crystal & space group & observed & theory & remark & result \\
\hline
Y2IrAl8 & P4/mmm & - & r2SCAN & - & first-neighbor distance r(Ir–Al) 2.52 Å; nearest-neighbour Al–Al distance 2.69 Å; first-neighbor distance r(Y–Al) 3.00 Å \\
Li3Ni2SbO6 & C2/m & - & r2SCAN+U shifted to the HSE06 gap & - & refractive index at 589 nm normal to the ab plane 1.87; index of refraction at 589 nm along a principal axis tilted 18° from b 1.95; index of refraction at 18° to the a-axis for a wavelength of 589 nm 1.95 \\
Gd2TiMoO8 (gadolinium titanium molybdenum oxide) & I-4 & - & r2SCAN & - & formation energy from the elements -3.2 eV/atom \\
monoclinic Tl$_{2}$VBr$_{4}$Cl$_{2}$ & #12 & - & r2SCAN+U+rVV10 & - & V spin moment magnitude (with SOC) 1.00 Bohr magnetons \\
cubic LaH$_{3}$ & #225 & - & r2SCAN with spin–orbit coupling & - & VB spin splitting 0.00 meV; coefficient α of the SOC-induced valence-band spin splitting 0.00 eV Å; spin splitting of the conduction band 0.00 meV; conduction-band spin-splitting coefficient α 0.00 eV Å \\
rhombohedral FrKBr$_{2}$ & #166 & - & r2SCAN+rVV10 & - & E$_{hull}$ 40 meV/atom; volumetric mass density 4.19 g/cm3; formation energy with SOC -1.945 eV/atom \\
triclinic C$_{16}$H$_{15}$FN$_{4}$O & #2 & - & r2SCAN+rVV10 & - & E$_{hull}$ 205 meV/atom; cohesive energy E$_{c}$ 5.06 eV/atom; volumetric mass density 1.52 g/cm3 \\
orthorhombic Cs$_{2}$VF$_{6}$ & #71 & - & r2SCAN+U & - & valence band edge splitting ΔE$_{v}$ between spin channels 2.78 eV; opposite-spin CBM relative to the overall CBM 0.72 eV \\
tetragonal YAu$_{2}$Si$_{2}$ & #139 & - & r2SCAN & metallic, and in good metals electrons carry most of the heat & carrier thermal conductivity at 300 K according to the Wiedemann–Franz law 41 W/mK; B/G ratio 2.60; compressional wave velocity 4.44 km/s; transverse sound velocity 2.24 km/s; Debye-averaged speed of sound 2.51 km/s; Debye temperature 283 K; κ$_{ph}$,min 0.71 W/mK \\
monoclinic CuGaTeS & #9 & - & GW (G₀W₀@r2SCAN) & - & quasiparticle renormalization factor Z at the VBM 0.72; quasiparticle weight at the conduction band minimum 0.78 \\
monoclinic La$_{2}$FeGaO$_{6}$ & #14 & - & r2SCAN+U & - & average Bader volume of La 17.4 Å^3; average Bader volume of Fe 7.3 Å^3; average Bader volume of Ga 6.8 Å^3; average Bader volume of O 12.0 Å^3 \\
PuCoBC & P4/nmm & - & r2SCAN & - & volume 12 Å3/atom \\
monoclinic Rb$_{6}$InBi$_{3}$ & #11 & - & r2SCAN+rVV10 & - & electric field gradient V$_{zz}$ at In 21.3 ×10²¹ V/m²; η$_{Q}$(In) 0.20; absolute value of the nuclear quadrupole coupling constant of indium 397 MHz; highest-frequency In NQR line 65.9 MHz \\
tetragonal Li$_{4}$PuO$_{5}$ & #87 & density 5.84 g/cm³ (tetragonal) & r2SCAN & - & E$_{hull}$ 0.0 meV/atom; cohesive energy E$_{c}$ 4.83 eV/atom; volumetric mass density 6.01 g/cm3; formation energy with SOC -2.507 eV/atom \\
tetragonal YRu$_{2}$SiP & #107 & - & r2SCAN & - & electric field gradient V$_{zz}$ at Y -6.94 ×10²¹ V/m²; η$_{Q}$(Y) 0.00; electric field gradient V$_{zz}$ at Ru 2.58 ×10²¹ V/m²; η$_{Q}$(Ru) 0.53; absolute value of the nuclear quadrupole coupling constant of ruthenium 28.7 MHz; highest-frequency Ru NQR line 8.20 MHz \\
orthorhombic C$_{3}$H$_{7}$MnNO$_{7}$ & #19 & - & r2SCAN+U+rVV10 & - & number of 2p electrons per nitrogen atom in filled states 3.6; barycentre of the filled part of the N 2p band referenced to the valence band edge E$_{v}$ -8.84 eV; number of 1s electrons per hydrogen atom in filled states 0.6; barycentre of the filled part of the H 1s band referenced to the valence band edge E$_{v}$ -7.44 eV; number of 3d electrons per manganese atom in filled states 5.2; barycentre of the filled part of the Mn 3d band referenced to the valence band edge E$_{v}$ -2.04 eV \\
trigonal Zr$_{2}$Te$_{2}$Se & #164 & - & r2SCAN+rVV10 & - & formation energy from the elements -1.2 eV/atom \\
monoclinic Ca$_{3}$Mg$_{2}$Cu$_{4}$ & #12 & - & r2SCAN & - & C$_{11}$ 60.2 GPa; C$_{12}$ 33.5 GPa; C$_{13}$ 27.6 GPa; C$_{22}$ 73.9 GPa; C$_{23}$ 48.6 GPa; C$_{33}$ 61.9 GPa \\
rhombohedral Cs$_{3}$CeY$_{3}$Se$_{8}$ & #166 & - & r2SCAN+rVV10 & - & electric field gradient V$_{zz}$ at Y 1.50 ×10²¹ V/m²; η$_{Q}$(Y) 0.15 \\
RbLi2IBr2 & P21/m & - & r2SCAN & - & r2SCAN band gap without spin-orbit coupling 4.96 eV \\
orthorhombic Sr$_{2}$Pd$_{3}$Sb$_{2}$As & #71 & - & r2SCAN & - & electric field gradient V$_{zz}$ at As 17.7 ×10²¹ V/m²; η$_{Q}$(As) 0.30; absolute value of the nuclear quadrupole coupling constant of arsenic 133 MHz; highest-frequency As NQR line 67.6 MHz \\
tetragonal TiPdCd & #129 & - & r2SCAN & - & formation energy from the elements -0.4 eV/atom \\
tetragonal TaRu$_{2}$Zn & #123 & - & r2SCAN & - & unscreened plasma energy of the conduction electrons 4.71 eV; lowest principal unscreened plasma frequency 3.53 eV; position of the lowest plasmon resonance 14.70 eV; solar absorptance of an opaque sample 47 %; visible light transmittance of a 10 nm film 17 %; energy width ΔE of the hyperbolic window 0.00 eV \\
monoclinic Cs$_{3}$KAs$_{2}$O$_{5}$ & #8 & - & r2SCAN & - & energy offset between the first and second valence bands 0.73 eV \\
hexagonal ZrSnS$_{2}$ & #194 & - & r2SCAN & - & net magnetic moment μ 0.2 μB/atom \\
monoclinic Ti$_{4}$AsTe$_{5}$ & #12 & - & r2SCAN & - & electric field gradient V$_{zz}$ at As -3.13 ×10²¹ V/m²; η$_{Q}$(As) 0.37; absolute value of the nuclear quadrupole coupling constant of arsenic 23.5 MHz; highest-frequency As NQR line 12.0 MHz \\
tetragonal RbTlSnBr$_{4}$ & #107 & - & HSE06 & - & computed smallest direct band-gap energy E$_{g}$,dir 1.50 eV; computed band gap with SOC 1.30 eV; computed E$_{g}$^dir (with SOC) 1.30 eV \\
monoclinic C$_{5}$H$_{5}$N$_{3}$O$_{4}$ & #14 & - & r2SCAN+rVV10 & - & m$_{e}$* 18.00 mₑ \\
orthorhombic Y$_{2}$AgGe & #38 & - & r2SCAN & - & PDOS(E$_{F}$) of yttrium 4d orbitals per eV per atom of Y 0.66; PDOS(E$_{F}$) of silver 4d orbitals per eV per atom of Ag 0.052; PDOS(E$_{F}$) of germanium 4s orbitals per eV per atom of Ge 0.007; PDOS(E$_{F}$) of germanium 4p orbitals per eV per atom of Ge 0.095 \\
monoclinic Y$_{4}$V$_{2}$Zn$_{3}$C$_{3}$ & #15 & - & r2SCAN & - & free-carrier plasma frequency 1.36 eV; RMS Fermi velocity 1.79 ×10⁵ m/s; ρ$_{0λ}$ product 50.7 ×10⁻¹⁶ Ω m²; ħω_p,min 1.24 eV; highest plasma frequency ω$_{p}$ in any direction 1.47 eV; figure of merit ρλ along the optimal transport axis 45.2 ×10⁻¹⁶ Ω m² \\
SrAg2RuF8 (strontium silver ruthenium fluoride) & P2/m & - & r2SCAN & - & volume 15 Å3/atom \\
Zn2CoWO6 (zinc cobalt tungsten oxide) & R3 & - & r2SCAN+U & - & C$_{15}$ 1.0 GPa \\